According to mBJ, lanthanum lutetium oxide (LaLuO3) (P2_1/m) (remark: doubtful) has a hole mass (harmonic mean over directions) of 2.761 m_e.

According to PBEsol, HgC2Se2 (Pc) has a hole mass (harmonic mean over directions) of 0.995 m_e.

At the r2SCAN level, HZO (HfZrO4) (Pc) (under biaxial strain of +0.8% in the (001) plane) shows a hole mass (harmonic mean over directions) of 1.743 m_e, an energy relative to the unstrained cell of 1.840 meV/atom and a mean in-plane stress, positive in tension of 3.626 GPa.

At the PBE level, CaCl2-type CaBr2 (Pnnm) (-1% uniaxial strain along [010]) (remark: doubtful) shows a hole mass (harmonic mean over directions) of 0.900 m_e.

According to PBE+D3(BJ), chromium(II) iodide (CrI2) (P2_1) (uniaxial strain ε = -2% along [100]) (remark: doubtful: the gap is so narrow that the bands may be inverted) has a hole mass (harmonic mean over directions) of 1.978 m_e.

According to SCAN, Al2YLuO6 (R32) has a hole mass (harmonic mean over directions) of 0.907 m_e.

According to LDA, Zn2SeTe (P3m1) has a hole mass (harmonic mean over directions) of 0.207 m_e.

According to rev-vdW-DF2, GeSnS2 (P4mm) (remark: doubtful: the gap is so narrow that the bands may be inverted) has a hole mass (harmonic mean over directions) of 0.406 m_e.

At the PBEsol level, Al3GaIn2P6 (Cm) shows a hole mass (harmonic mean over directions) of 0.254 m_e.

Measurements on GaSe (phase not stated) find a hole mass of 0.5 m_e (density-of-states, approximate value, p-type, Hall constant). According to r2SCAN, 3R-gallium selenide (under biaxial strain of -1% in the (0001) plane) has a hole mass (harmonic mean over directions) of 0.336 m_e.

According to PBE+SOC, GaIn2P3 (Imm2) (uniaxial strain ε = +0.75% along [100]) has a hole mass (harmonic mean over directions) of 0.176 m_e.

According to PBE+D3(BJ), Ga4TeSe3 (P3m1) (+1% biaxial strain in (0001), no Poisson relaxation) has a hole mass (harmonic mean over directions) of 0.119 m_e, an energy relative to the unstrained cell of 1.524 meV/atom and a mean in-plane stress, positive in tension of 1.054 GPa.

At the PBE level, TiZrBa2O6 (Pmm2) ([001]–[100] shear strain: +1.5%) (remark: doubtful: the cells may differ in a second way, such as a distortion that only some of them made, so their differences needn't come from the stated change) shows a hole mass (harmonic mean over directions) of 1.305 m_e, an energy relative to the unstrained cell of -5.017 meV/atom and a shear stress of 0.706 GPa.

At the PBE level, Cd2Zn2SeTe3 (C2) shows a hole mass (harmonic mean over directions) of 0.179 m_e.

According to PBE, TiHf3O8 (Pmm2) has a hole mass (harmonic mean over directions) of 1.574 m_e.

At the revTPSS level, silver tantalate (AgTaO3) (R-3c) (uniaxial strain ε = +0.75% along [0001]) shows a hole mass (harmonic mean over directions) of 1.649 m_e, an energy relative to the unstrained cell of 0.277 meV/atom and a uniaxial stress, positive in tension of 1.198 GPa.